{"formula": "2H-molybdenum(IV) selenide", "case": "ruthenium on the molybdenum site, 1/8 substitution", "xc": "LDA", "remark": "doubtful: the moment doesn't fit the electron count, so bands are partly filled on this k-mesh", "total spin moment per cell [μ_B]": 0.501, "maximum local spin moment [μ_B]": 0.200}
{"formula": "trigonal Sc2Zn2O5", "sg": "P-3m1, no. 164", "case": "(10-10) facet, 11.0 Å thick", "xc": "optPBE-vdW", "EA [eV]": 3.92}
{"formula": "tetragonal SrCaS4", "sg": "P4/nbm, no. 125", "xc": "r2SCAN", "atomic volume [Å3/atom]": 22.5}
{"formula": "triclinic Pt2Pd13", "sg": "P-1, no. 2", "case": "neutral palladium vacancy defect (site 6 of 7), calculated in a cell of 30 atoms", "xc": "PBEsol", "average DOS within approximately ±0.4 eV of the Fermi level [states/eV per atom]": 1.651}
{"formula": "CdZn5Te6", "sg": "Cm", "xc": "LDA", "remark": "doubtful: it includes the strain energy of another functional's geometry", "E_form [eV per atom]": -0.36}
{"formula": "tetragonal WFePd6", "sg": "P4/mmm, no. 123", "xc": "r2SCAN+rVV10", "average DOS within approximately ±0.4 eV of the Fermi level [states/eV per atom]": 0.707, "electron spin polarization in an energy window around EF [%]": -37.82, "maximum local spin moment [μ_B]": 3.541}
{"formula": "monoclinic Mg2GeSi2O8", "sg": "C2/m, no. 12", "case": "(001) facet, 22.9 Å thick", "xc": "HSE06", "calculated direct gap Eg,dir [eV]": 4.269}
{"formula": "tetragonal CaLaZn", "sg": "I4mm, no. 107", "xc": "r2SCAN", "lattice parameter a [angstrom]": 3.663, "lattice parameter c [angstrom]": 13.70, "crystallographic density Dx [g/cm^3]": 4.415, "average distance from each atom to its closest neighbor [angstrom]": 3.168, "minimum distance between any two atoms [angstrom]": 3.162}
{"formula": "tetragonal iron thioindate (FeIn2S4)", "sg": "I-42m, no. 121", "case": "(101) facet, 4.9 Å thick", "xc": "LDA", "average DOS within approximately ±0.2 eV of the Fermi level [states/eV per atom]": 0.676, "electron spin polarization in an energy window around EF [%]": -100, "maximum local spin moment [μ_B]": 3.000}
{"formula": "cubic NbNiSn", "sg": "F-43m, no. 216", "case": "neutral nickel vacancy defect, vs. pure elements, 24 atoms/cell", "xc": "MS1", "remark": "doubtful: it includes the strain energy of another functional's geometry", "E_f [eV]": 1.13}
{"formula": "CaAs2", "sg": "Pnma", "case": "Si substituting for As (7-fold site), 1 in 16", "xc": "HSE06", "calculated gap between the highest occupied and lowest unoccupied levels [eV]": 0.000}
{"formula": "MgVO3", "sg": "Cmcm", "xc": "optB88-vdW+U", "maximum local spin moment [μ_B]": 1.026}
{"formula": "trigonal Hf3ZrS6Se2", "sg": "P3m1, no. 156", "xc": "r2SCAN+D3(BJ)", "calculated largest gap near EF [eV]": 0.838, "calculated gap between the highest occupied and lowest unoccupied levels [eV]": 0.838}
{"formula": "monoclinic Sn3GeSi10", "sg": "Cm, no. 8", "case": "neutral silicon vacancy defect (site 6 of 10), vs. pure elements, 42 atoms/cell", "xc": "r2SCAN", "E_f [eV]": 2.27}
{"formula": "monoclinic Pb3S2Se", "sg": "P21/m, no. 11", "case": "(100) facet, 14.6 Å thick", "xc": "HSE12s", "calculated direct gap Eg,dir [eV]": 1.162}
{"formula": "Ta4NbCN4", "sg": "P3m1", "case": "neutral Ta-on-Nb antisite, 40-atom cell, from the pure elements", "xc": "OFR2", "remark": "doubtful: it includes the strain energy of another functional's geometry", "E_f [eV]": 0.02}
{"formula": "h-ditungsten trinitride", "case": "chromium on the tungsten site, 1/16 substitution", "xc": "optB88-vdW", "average DOS within approximately ±0.4 eV of the Fermi level [states/eV per atom]": 0.420}
{"formula": "monoclinic CdZn2Se3", "sg": "Cc, no. 9", "case": "(010) facet, 18.4 Å thick", "xc": "HISS", "ionization potential (IP) [eV]": 6.55}
{"formula": "monoclinic Li6Ac2AsP3", "sg": "Cm, no. 8", "xc": "r2SCAN+D3(BJ)-ATM", "harmonic mean of the directional hole effective masses [m0]": 0.414, "E_mix (ref. Li3AcP2 and Li3AcAs2, both P-3m1) [meV atom⁻¹]": 1.960}
{"formula": "rhombohedral B4PAs2Sb", "sg": "R3m, no. 160", "case": "neutral arsenic vacancy defect (site 1 of 2), calculated in a cell of 32 atoms", "xc": "HSE06", "total spin moment per cell [μ_B]": 1}
{"formula": "orthorhombic MnFe3Co3", "sg": "Fmm2, no. 42", "xc": "PBEsol", "magnetization M [μB/atom]": 1.97}
{"formula": "zinc metagermanate ilmenite", "case": "(10-11) facet, 4.1 Å thick", "xc": "PBEsol", "ionization potential (IP) [eV]": 6.61}
{"formula": "tetragonal WCo2Pt", "sg": "I-4m2, no. 119", "case": "(100) facet, 7.3 Å thick", "xc": "HSE06", "average DOS within approximately ±0.2 eV of the Fermi level [states/eV per atom]": 0.358, "electron spin polarization in an energy window around EF [%]": 43.92, "maximum local spin moment [μ_B]": 2.108}
{"formula": "tetragonal YScAgCu", "sg": "P4mm, no. 99", "case": "(110) facet, 9.5 Å thick", "xc": "HSEsol", "average DOS within approximately ±0.2 eV of the Fermi level [states/eV per atom]": 0.696}